Computed values

rhombohedral PuAl3 (space group No. 166) | DFT (PBEsol) (remark: not the ground state) | average volume per atom 18.7 Å3/atom
trigonal Zr3Pd4In2 (space group No. 164), under an applied pressure of 9 GPa | r2SCAN meta-GGA | average volume per atom 17.3 Å3/atom